DFT results

Formula; Case; Theory; Remark; Segregation energy from an interstitial site in bulk Rh (negative if bound) [eV]
boron impurity at the CSL Σ3 (112)[11̄0] symmetric tilt boundary in face-centred cubic rhodium; substituting for Rh 0.5 Å from the boundary plane, one solute atom per 0.71 nm²; r2SCAN; "this method missed its lab check; the solute relaxes over 1 Å off that site"; 0.44